| formula | space group | method | mass density [g/cc] | energy above the convex hull of competing phases [meV/atom] | cohesive energy (E_coh) [eV atom⁻¹] |
|---|---|---|---|---|---|
| K₂PtAs₂Se₆ | P-3 | r2SCAN+rVV10 | 5.08 | 20 | 3.37 |
| CsGaS₂-mC16 | C2/c | r2SCAN+rVV10 | 3.67 | 26 | 3.75 |